Ti4V2Mo (space group R-3m, rhombohedral) / r2SCAN meta-GGA / net spin moment 0.00 μ_B/atom
MgIr7 (space group Fm-3m, cubic) / r2SCAN meta-GGA / density of states at the Fermi level 0.73 per eV per atom
AcAl2AmO6 (space group P4_2/ncm, tetragonal) / r2SCAN meta-GGA / net spin moment 0.60 μ_B/atom
TiVMo3 (space group Cmcm, orthorhombic) / r2SCAN meta-GGA / number of electrons in occupied 3d states per Ti atom 2.9 / barycentre of the filled part of the Ti 3d band referenced to the Fermi energy -1.49 eV / number of electrons in occupied 3d states per V atom 3.8 / barycentre of the filled part of the V 3d band referenced to the Fermi energy -1.61 eV / number of electrons in occupied 4d states per Mo atom 5.3 / barycentre of the filled part of the Mo 4d band referenced to the Fermi energy -2.16 eV
Ca5Ni9P7 (space group P-6, hexagonal) / r2SCAN meta-GGA / interband ε2 at 3 eV 9.9 / interband ε2 at 5 eV 6.8
RbNa2BS3 (space group Pmmn, orthorhombic) / r2SCAN+rVV10 shifted to the HSE06 gap / refractive index na at 589 nm 1.99 / refractive index n along [010] at λ = 589 nm 1.78 / n (E ∥ c, λ = 589 nm) 2.01
Y5Si2Sb2 (space group Cmce, orthorhombic) / r2SCAN+rVV10 / unscreened free-carrier plasma energy ħω_p 2.00 eV / minimum principal-axis bare plasma energy ħω_p,min 1.49 eV / lowest plasmon frequency 14.80 eV / solar absorptance at zero transmittance 56 % / visible light transmittance of a 10 nm film 32 % / spectral width of the indefinite-permittivity range 0.00 eV
ThCr2Si2-type PrCo2Si2 (space group I4/mmm, tetragonal) / r2SCAN meta-GGA / average atomic basin volume of praseodymium from Bader analysis 18.6 Å^3 / average atomic basin volume of cobalt from Bader analysis 14.0 Å^3 / average atomic basin volume of silicon from Bader analysis 16.0 Å^3
CaMgSnF6 (space group P312, trigonal) / r2SCAN meta-GGA / average volume per atom 15.0 A^3/atom
La2Ir4GaGe3 (space group P-4m2, tetragonal) / r2SCAN meta-GGA / interband ε2 at 0.5 eV 36 / interband ε2 at 0.75 eV 37 / interband ε2 at 1 eV 34 / interband ε2 at 1.25 eV 27 / interband ε2 at 1.5 eV 24 / interband ε2 at 2 eV 17
Sr3Pd2Sn7 (space group Cmmm) / r2SCAN meta-GGA / interband ε2 at 3 eV 13 / interband ε2 at 5 eV 5.3
TaFeRu2 (space group P4/mmm, tetragonal) / r2SCAN meta-GGA / colour parameter L* 82 / a* -1 / CIE b* 2 / chroma C* 2